We ran r2SCAN+rVV10 on BiHgO2Cl (space group P2_1/m) and found that its formation energy is -1.04 eV/atom. When Ag7Zn16AuB8O32 (space group I-42m) (no spin) is calculated with r2SCANh, the formation energy is -1.64 eV/atom. We ran HSE06 on LiNiSbO4 (space group P4_122) and found that its formation energy is -1.67 eV/atom. We ran r2SCAN+rVV10 on KTi5Te10 (space group P-1) and found that its formation energy is -0.86 eV/atom. When Ca5Pt2 (space group C2/c) is calculated with r²SCAN, the formation energy is -0.74 eV/atom. When ZrSnO4 (space group Cmmm) is calculated with HSE06, the formation energy is -2.61 eV/atom. Experiment gives BN (P63/mmc) a formation enthalpy of -254.4 kJ/mol, or -1.318 eV/atom (hexagonal, 298 K). When boron nitride (BN) (space group P6_3/mmc) is calculated with r2SCAN+rVV10, the formation energy is -1.40 eV/atom. We ran r²SCAN on Ta2Au (space group P4_2/mnm) and found that its formation energy is -0.08 eV/atom. We ran r²SCAN on ErPd3Zn2 (space group P-3m1) and found that its formation energy is -0.71 eV/atom. We ran HSE06 on Th2AsON (space group P3m1) and found that its formation energy is -2.43 eV/atom. We ran r2SCAN+U on MgMn3O4 (space group Pm-3m) and found that its formation energy is -2.21 eV/atom. We ran r2SCAN+rVV10 on Sr3La(CN2)2F5 (space group P1) and found that its formation energy is -2.54 eV/atom. Experiment gives AlAs (F-43m) a formation enthalpy of -116.3 kJ/mol (zincblende, 300 K). When zinc-blende aluminium arsenide is calculated with HSE06, the formation energy is -0.61 eV/atom. When Nd2Te5 (space group Cmcm) is calculated with r2SCAN+D4, the formation energy is -1.31 eV/atom. We ran HSE06+D3 on Mg2In2Se4S (space group P-3m1) and found that its formation energy is -1.03 eV/atom. When Mg2Ti5C3 (space group R-3m) is calculated with r²SCAN, the formation energy is -0.65 eV/atom.